DFT results

At the r2SCAN level, CuTaSe3 in #62 shows a VB1–VB2 splitting of 0.00 eV.
At the r2SCAN level, Ho5Ni2Bi in #140 shows an imaginary dielectric function ε_2 (interband only) at 0.5 eV of 70, an imaginary dielectric function ε_2 (interband only) at 0.75 eV of 46, an imaginary dielectric function ε_2 (interband only) at 1 eV of 32, an imaginary dielectric function ε_2 (interband only) at 1.25 eV of 26, an imaginary dielectric function ε_2 (interband only) at 1.5 eV of 21 and an imaginary dielectric function ε_2 (interband only) at 2 eV of 17.
At the r²SCAN + SOC level, Fr2CrS2 in #72 shows a magnetocrystalline anisotropy coefficient of 0.36 MJ/m³ and an anisotropy energy E_ani of 0.38 meV per magnetic atom.
According to r²SCAN+rVV10, RbLi2TaSe4 in #40 has an electric field gradient V_zz at Rb of -1.90 ×10²¹ V/m², a Rb quadrupolar asymmetry parameter η_Q of 0.99, a magnitude of the Rb quadrupole coupling constant of 6.12 MHz, a highest NQR transition frequency for Rb of 3.52 MHz, an electric field gradient V_zz at Ta of -7.35 ×10²¹ V/m² and a Ta quadrupolar asymmetry parameter η_Q of 0.58.
At the r2SCAN level, HfTiZnIn in #99 shows an imaginary dielectric function ε_2 (interband only) at 3 eV of 12 and an imaginary dielectric function ε_2 (interband only) at 5 eV of 12.
At the r²SCAN+rVV10 shifted to the HSE06 gap level, LuSI in #59 shows a lowest photon energy with direct absorption coefficient α_dir ≥ 1 μm⁻¹ of 3.88 eV, a calculated absorption onset relative to the band gap of 0.47 eV, a lowest photon energy with direct absorption coefficient α_dir ≥ 10 μm⁻¹ of 4.07 eV, an absorption coefficient at 589 nm from direct transitions of 0.00 per μm and an ideal PCE at 0.5 μm absorber thickness (direct transitions only) of 0.2 %.
According to r2SCAN, Y10Mg3Ni in #194 has a DOS at the Fermi level of 1.03 per eV per atom.
At the r2SCAN level, Sr3RhIn3Sn2 in #189 shows a calculated band gap of 0.00 eV.
According to r²SCAN+U, NpO2(SO4) in #14 has a S–O nearest-neighbor distance of 1.47 angstrom and a Np–O nearest-neighbor distance of 1.73 angstrom.
According to r2SCAN, RaTcH9 in P63/mmc has a Tc–H nearest-neighbor distance of 1.64 angstrom and a Ra–H nearest-neighbor distance of 2.86 angstrom.
At the r²SCAN+U level, SrMnNpO5 in #2 shows a cell volume per atom of 15.2 Å3/atom.
According to r2SCAN, LiHfO(PO4) in #15 has a cell volume per atom of 12.4 Å3/atom.
According to r2SCAN, TiPd2Al3 in #123 has a L* value of 78, a CIELAB a* (+ red, − green) of -1, a colour coordinate b* of 10 and a metric chroma C*_ab of 10.
According to r2SCAN, La10Sn3As3 in P-62m has a La 5d projected DOS at the Fermi level (states/eV per La atom) of 0.97, a La 4f projected DOS at the Fermi level (states/eV per La atom) of 0.086, a Sn 5s projected DOS at the Fermi level (states/eV per Sn atom) of 0.013, a Sn 5p projected DOS at the Fermi level (states/eV per Sn atom) of 0.22, an As 4s projected DOS at the Fermi level (states/eV per As atom) of 0.008 and an As 4p projected DOS at the Fermi level (states/eV per As atom) of 0.062.
According to HSE06, Mg2CdCl6 in #12 has a calculated band gap of 5.64 eV.
At the r²SCAN+rVV10 level, Cs2RbGe2Cl7 in C2/m shows an average Bader volume per Cs atom of 39.1 Å³, an average Bader volume per Rb atom of 30.0 Å³, an average Bader volume per Ge atom of 16.2 Å³ and an average Bader volume per Cl atom of 32.9 Å³.